When La2Ru4ZnGe3 (P-4m2) is calculated with PBEsol, the enthalpy of formation is -0.48 eV per atom.
When CsAgPo (P4/nmm, #129) (biaxially strained by +2% in the (001) plane) is calculated with r2SCAN (remark: without LO-TO splitting), the maximum zone-center phonon frequency (no LO-TO splitting) is 81 cm-1.
When Al3B2As5 (R3m) (-2.4% biaxial strain in the (10-10) plane) is calculated with PET-OMat-S (machine-learned potential) (remark: without LO-TO splitting), the maximum zone-center phonon frequency (no LO-TO splitting) is 682 cm-1.
We ran MACE-MPA-0 (machine-learned potential) on Y3IrZn2 (P4/mmm) and found that its lowest ω_opt(Γ) (< 0 if imaginary) is 67.71 cm-1.
When Nb3RuCN3 (Pm, #6) is calculated with optPBE-vdW, the near-Fermi-level density of states (DOS, window half-width ≈ 0.2 eV) is 0.420 states/eV per atom.
We ran HSEsol on AgCu8 (I4/mmm, #139) (biaxially strained by +1.6% in the (001) plane) (remark: doubtful: the k-mesh, or the interpolation on it, may be too coarse) and found that its near-Fermi-level density of states (DOS, window half-width ≈ 0.2 eV) is 0.230 states/eV per atom.
We ran r2SCAN on SrCu2O4 (Pmna) (remark: without LO-TO splitting) and found that its maximum zone-center phonon frequency (no LO-TO splitting) is 692 cm-1.
We ran HSE06 on B5N2P2As (Imm2, #44) and found that its calculated Eg (direct) is 1.668 eV.
When CaLa2Te3 (P-3m1, #164) (under +3.6% shear between [0001] and [1-100]) is calculated with HSE06, the lowest ω_opt(Γ) (< 0 if imaginary) is 68.27 cm-1.
We ran HSE06 on W6PtGa (Pm-3, #200) and found that its calculated band-gap energy is 0.00 eV.
We ran PET-OMAD-S (machine-learned potential) on BaLaCu2Zn2 (P-3m1, #164) (remark: doubtful: it relaxed to a cell whose proportions differ from the given one's by over 8%) and found that its bulk modulus is 45 GPa.
When Sc2InTe (R3m, #160) (keeping the Sc2InSe lattice) is calculated with r2SCAN, the near-Fermi-level density of states (DOS, window half-width ≈ 0.2 eV) is 0.666 states/eV per atom, the intraband plasma frequency ωp (isotropic average) is 2.885 eV, the ħω_p,ab is 2.978 eV, the ωp ∥ c is 2.689 eV, the ⟨ρλ⟩ (orientational average) is 21.26 10⁻¹⁶ Ω m² and the (ρλ)_ab is 18.63 10⁻¹⁶ Ω m².
We ran LDA on ordered In0.25Al0.75As (Pmm2, #25) and found that its V/N is 23.6 Å3/atom.
We ran HSE12s on Fe2Ni (C2/m, #12) and found that its near-Fermi-level density of states (DOS, window half-width ≈ 0.4 eV) is 0.272 states/eV per atom, its spin polarisation near the Fermi level is -21.25 % and its largest on-site spin moment is 3.477 μB.
We ran PET-OMat-S (machine-learned potential) on Cu3SbS2Te2 (Cmm2, #35) and found that its V/N is 22.9 Å3/atom.
We ran r2SCAN on ordered CaSe0.25Te0.75 (Cmmm, #65) (under uniaxial strain of -1.5% in the [010] direction) and found that its V/N is 30.5 Å3/atom.
We ran HSE06 on Hf2RhNi (P4/mmm) (remark: without LO-TO splitting) and found that its maximum zone-center phonon frequency (no LO-TO splitting) is 163 cm-1.
When YLu3B4 (Cm, #8) is calculated with PET-OMAD-S (machine-learned potential), the transverse elastic wave velocity in the polycrystal is 2.263 km/s and the Debye characteristic temperature from elastic data is 297.7 K.
When MgSc2In (Cmcm, #63) is calculated with r²SCAN+rVV10+SOC, the enthalpy of formation is -0.38 eV per atom.
When In2GaAlP3Bi (Cm, #8) is calculated with PBEsol, the Hill-averaged shear modulus GH is 30.52 GPa, the Young's modulus (Voigt–Reuss–Hill average) is 78.66 GPa, the Hill-averaged Poisson ratio is 0.289, the vL (polycrystal) is 4.464 km/s, the transverse elastic wave velocity in the polycrystal is 2.434 km/s and the Debye characteristic temperature from elastic data is 275.3 K.
When RbTl2NbSe4 (I-42m, #121) is calculated with r²SCAN+rVV10, the enthalpy of formation is -0.89 eV per atom.
We ran r2SCAN on HfPt2Si2 (I4/mmm, #139) (keeping the HfNi2Si2 lattice) and found that its near-Fermi-level density of states (DOS, window half-width ≈ 0.2 eV) is 0.451 states/eV per atom.
We ran PBEsol on Y2RhGe (Amm2, #38) (keeping the Y2AuGe lattice) (remark: without LO-TO splitting) and found that its maximum zone-center phonon frequency (no LO-TO splitting) is 190 cm-1.
When TiSiO4 (I-4, #82) is calculated with PBEsol, the lowest ω_opt(Γ) (< 0 if imaginary) is 25.38 cm-1, the ε∞ (isotropic average) is 2.598, the n∞ (orientational average) is 1.612 and the birefringence (ne − no) is 0.000.